As3Sc2Ti (P-3m1) by TM → density of states N(E) averaged over approximately EF ± 0.2 eV 0.411 states/eV per atom
Ge2TeSe6 (C2/m), +1.6% biaxial strain in the (010) plane by r2SCAN → density of states N(E) averaged over approximately EF ± 0.2 eV 0.141 states/eV per atom
Fe4CoSn4 (I4/m) by PBEsol → density of states N(E) averaged over approximately EF ± 0.2 eV 0.881 states/eV per atom, DOS spin polarization near EF -36.95 %, largest local spin magnetic moment μ_spin 2.052 Bohr magnetons
CdGeS2 (P4/mmm) by r2SCAN → density of states N(E) averaged over approximately EF ± 0.2 eV 0.045 states/eV per atom, isotropic shear modulus μ (Hill approximation) 41.84 GPa, Young's modulus (Voigt–Reuss–Hill average) 106.0 GPa, C11 131.1 GPa, C12 61.87 GPa, C13 35.06 GPa
β-Cr2N by r2SCAN → density of states N(E) averaged over approximately EF ± 0.2 eV 0.982 states/eV per atom, isotropic shear modulus μ (Hill approximation) 151.6 GPa, Young's modulus (Voigt–Reuss–Hill average) 391.2 GPa, C11 511.9 GPa, C12 165.9 GPa, C13 253.3 GPa; vs lab value: Young's modulus 313.8 GPa (hexagonal)
Co2Mg3Y4 (P2/m), ε_[100] = -1.5%, uniaxial by r2SCAN → density of states N(E) averaged over approximately EF ± 0.2 eV 0.798 states/eV per atom, strain energy per atom 0.586 meV/atom, longitudinal stress in uniaxial tension (+) or compression (−) -0.522 GPa
Co8Cr (I4/mmm) by r2SCAN (remark: doubtful) → density of states N(E) averaged over approximately EF ± 0.2 eV 0.797 states/eV per atom, DOS spin polarization near EF -41.81 %, largest local spin magnetic moment μ_spin 1.738 Bohr magnetons
Ge2HfTaW2 (P4mm) by LAK → density of states N(E) averaged over approximately EF ± 0.2 eV 0.665 states/eV per atom
RuSi2Zr6 (P-62m), in the Zr6RuGa2 lattice by LDA → density of states N(E) averaged over approximately EF ± 0.2 eV 0.979 states/eV per atom
Co2NbNiSi5 (P3m1), ε_[1-100] = +1%, uniaxial by PBEsol → density of states N(E) averaged over approximately EF ± 0.2 eV 0.236 states/eV per atom, strain energy per atom 0.802 meV/atom, longitudinal stress in uniaxial tension (+) or compression (−) 2.111 GPa
HfS3Zr (C2/m), ε_[100] = +1.6%, uniaxial by PBEsol → density of states N(E) averaged over approximately EF ± 0.2 eV 0.438 states/eV per atom, strain energy per atom 1.932 meV/atom, longitudinal stress in uniaxial tension (+) or compression (−) 1.941 GPa
As2In4NP (P3m1), at 4 GPa by PBEsol → density of states N(E) averaged over approximately EF ± 0.2 eV 0.103 states/eV per atom
Nb6PbTi (Amm2), in the TiNb6Ga lattice by r2SCAN → density of states N(E) averaged over approximately EF ± 0.2 eV 0.948 states/eV per atom
Sc5Co4Pd (P4/mmm) by r2SCAN → density of states N(E) averaged over approximately EF ± 0.2 eV 0.496 states/eV per atom
BiTh (R-3m), ε_[0001] = +1%, uniaxial by PBEsol → density of states N(E) averaged over approximately EF ± 0.2 eV 1.032 states/eV per atom, average vF 5.672 10⁵ m/s, longitudinal stress in uniaxial tension (+) or compression (−) 0.703 GPa
Cr8Ni (I4/mmm) by GAM → density of states N(E) averaged over approximately EF ± 0.2 eV 1.285 states/eV per atom
Al5Co4Pt (P4/mmm) by r2SCAN → density of states N(E) averaged over approximately EF ± 0.2 eV 0.296 states/eV per atom
NbCo2Al (P4/mmm) by rSCAN → density of states N(E) averaged over approximately EF ± 0.2 eV 0.672 states/eV per atom, average vF 4.191 10⁵ m/s
NiS6Ti3 (R-3), ε_[1-100] = +3%, uniaxial by AM05 → density of states N(E) averaged over approximately EF ± 0.2 eV 0.366 states/eV per atom
BiNiPd6 (P4/mmm) by HSE03 (remark: doubtful: the run may have ended in a false, metastable or unconverged electronic or spin state) → density of states N(E) averaged over approximately EF ± 0.2 eV 0.449 states/eV per atom, DOS spin polarization near EF -30.47 %, largest local spin magnetic moment μ_spin 1.561 Bohr magnetons
Sc2MnCuSi4 (Amm2) by r2SCAN → density of states N(E) averaged over approximately EF ± 0.2 eV 0.417 states/eV per atom, DOS spin polarization near EF -18.80 %, largest local spin magnetic moment μ_spin 2.293 Bohr magnetons
Co3Ir3Mo4 (P3m1) by PBEsol → density of states N(E) averaged over approximately EF ± 0.2 eV 1.111 states/eV per atom, DOS spin polarization near EF 0.31 %, largest local spin magnetic moment μ_spin 1.557 Bohr magnetons
Au5Sn4Bi (P3m1) by vdW-DF-C09 → density of states N(E) averaged over approximately EF ± 0.2 eV 0.338 states/eV per atom
Cr3Ir4 (I4/mmm) by r2SCAN-L → density of states N(E) averaged over approximately EF ± 0.2 eV 0.998 states/eV per atom
MoSSc2 (R-3m) by HSE06 → density of states N(E) averaged over approximately EF ± 0.2 eV 0.407 states/eV per atom, DOS spin polarization near EF 10.43 %, largest local spin magnetic moment μ_spin 0.892 Bohr magnetons
Ni4GeS4Se (R3m) by r2SCAN → density of states N(E) averaged over approximately EF ± 0.2 eV 0.617 states/eV per atom
BeHgP (P6_3/mmc), in the NaBeP lattice by optPBE-vdW → density of states N(E) averaged over approximately EF ± 0.2 eV 0.299 states/eV per atom
Ti2MoRh (Fm-3m), on the lattice of Ti2MoCo by OFR2 → density of states N(E) averaged over approximately EF ± 0.2 eV 0.852 states/eV per atom, average vF 3.685 10⁵ m/s
CsCl-type InRh (Pm-3m), ε_[111] = +1.5%, uniaxial by HSEsol → density of states N(E) averaged over approximately EF ± 0.2 eV 0.354 states/eV per atom, average vF 7.545 10⁵ m/s
BaMnNiP2 (I-4m2) by WC → density of states N(E) averaged over approximately EF ± 0.2 eV 0.541 states/eV per atom
Ta5W2 (C2/m), -1.5% biaxial strain parallel to (001), zero out-of-plane strain by r2SCAN → density of states N(E) averaged over approximately EF ± 0.2 eV 0.851 states/eV per atom, strain energy per atom 13.15 meV/atom, mean in-plane stress (negative in compression) -8.361 GPa
GeSc2Se (P3m1), in the Sc2GeTe lattice by PBEsol → density of states N(E) averaged over approximately EF ± 0.2 eV 0.581 states/eV per atom